According to r²SCAN, SrPd2BiP (space group I4mm) has a calculated band gap of 0.00 eV.
At the HSE06@PBE level, GeSi2N4 (space group Cc) shows a calculated band gap of 4.82 eV.
Measurements on SiC (P63mc) find a band gap of 3.26 eV (4H, below 5 K). At the GW (G0W0@PBE) level, 4H-SiC (space group P63mc) shows a calculated band gap of 3.12 eV.
According to HSE06@PBE, In2GaAlO6 (space group R3) has a calculated band gap of 3.76 eV.